r2SCAN meta-GGA run on Ge2HfMn2 (space group I4/mmm) finished: density = 9.34 g/cm³, energy above competing phases = 110 meV/atom, cohesive energy = 4.45 eV/atom, states at Fermi level = 0.46 per eV per atom
r²SCAN+U run on FeMnO3 (space group Cc) finished: density = 5.16 g/cm³, energy above competing phases = 32 meV/atom [experiment: FeMnO3 (bixbyite, Ia-3): density 5.032 g/cm³ (X-ray)]